According to DFT-r2SCAN, the (11-20) surface plane of In3NP2 (P3m1, #156) (7.9 Å thick layer) has an ionization potential of 5.40 eV. According to DFT-HSE06, a freestanding sheet of ZrTiP2Cl2 (Pm, #6) (number of layers: 1) has a calculated band gap of 2.46 eV. At the SevenNet-0+D3(BJ) (machine-learned potential) level, Sc2GeSiO7 (Cm, #8) shows an energy of formation of -2.95 eV per atom. According to RPBE, Ti2MnOs (Fm-3m) has a density of states within about 0.4 eV of the Fermi level of 0.677 states/eV per atom. At the DFT (LDA) level, a neutral vacancy on the Te sublattice (next to 2 Bi and 1 Sb) in a sheet of Bi2Sb2SeTe5 (20 atoms/cell) (remark: doubtful) shows an ionization potential of 4.96 eV. According to DFT-r2SCAN, Mg-site In (site 2 of 2) in Mg2Zn3S5 (R3m, #160) (sublattice concentration 1/8) (remark: doubtful: the moment doesn't fit the electron count, so bands are partly filled on this k-mesh) has a net spin moment of the cell of 0.778 μB and a largest spin moment on one atom of 0.147 μB. At the HSE06@PBE level, InGaO3 (R-3, #148) shows a calculated smallest direct gap of 3.544 eV. Experiment gives InGaO3 (β-Ga2O3 type, C2/m) a band gap of 3.3 eV (approximate). At the DFT-PBEsol level, Ti2HfCN2 (Immm, #71) shows a lowest optical phonon at the zone centre (negative if imaginary) of 194.5 cm⁻¹. According to DFT-PBE, the (0001) surface plane of Mn3Ge (P63/mmc, #194) (6.3 Å thick layer) has a net moment of 1.45 μB per atom. According to DFT-PBEsol, the (100) surface plane of θ-aluminium oxide (5.8 Å thick layer) has an ionization potential of 7.00 eV. According to GW (G0W0@PBE), scandium orthoaluminate (R3c, #161) has a calculated band gap of 7.32 eV. At the DFT-PBEsol level, In3Al3As2PBi3 (Cm, #8) (remark: doubtful: it includes the strain energy of another functional's geometry) shows an energy of mixing from InAlAsBi and InAlPBi in the R3m structure of -0.396 meV/atom. At the DFT-r2SCAN level, the (010) surface of SnGeTe2 (Cm) (12.9 Å film) shows an ionization potential of 4.84 eV. According to DFT (LDA), Mg2Cd2SeTe3 (Cm, #8) has an energy of formation of -0.64 eV per atom. At the DFT (LDA) level, InAlN2 (P3m1) shows a volume of 12.6 Å³ per atom. At the DFT (LDA) level, Sb substituting for Ru in RuO2 (I41/amd) (10% Sb) shows a density of states within about 0.4 eV of the Fermi level of 0.619 states/eV per atom. According to PW91, the (11-20) surface plane of WC-type niobium mononitride (7.3 Å thick layer) has a density of states within about 0.2 eV of the Fermi level of 0.549 states/eV per atom. At the PBE0 level, CsFeS2 (Imm2, #44) shows a calculated widest gap near the Fermi level of 3.284 eV, a calculated gap between filled and empty levels of 3.284 eV and a largest spin moment on one atom of 3.573 μB. At the DFT-r2SCAN level, Li4SiCPN3 (Amm2, #38) shows a mean electron mass of 0.60 electron masses. According to DFT-PBE, TiTaSi2 (Immm, #71) has a lattice constant a of 3.576 Å, a lattice constant b of 4.556 Å, a lattice constant c of 7.526 Å, a density of 7.721 g/cm³, a mean distance to the nearest neighbour of 2.582 Å and a shortest distance between two atoms of 2.569 Å. According to DFT-PBEsol, titanium(IV) sulfide (P42/mnm, #136) has a density of 3.276 g/cm³, a mean distance to the nearest neighbour of 2.348 Å, a lattice constant a of 5.833 Å, a lattice constant c of 3.337 Å and a mean distance from S to its 3 nearest neighbours of 2.390 Å. As measured, TiS2 (P-3m1) has a density of 3.22 g/cm³ (approximate). According to DFT-PBE, a neutral vacancy on the Se sublattice (site 2 of 3) in a sheet of Ge4SSe3 (32 atoms/cell) (remark: doubtful: the k-points may have missed a band edge, or a crossing of bands) has an ionization potential of 4.38 eV. According to DFT-PBEsol, the (101) surface of CaCo2As2 (I4/mmm) (7.4 Å film) has a density of states within about 0.2 eV of the Fermi level of 0.611 states/eV per atom and a largest spin moment on one atom of 0.000 μB. At the vdW-DF-C09 level, a film with its surfaces parallel to the (100) planes of LaGaAl (thickness ≈ 13 Å, indices referred to the ordered cell) shows a work function of 3.02 eV.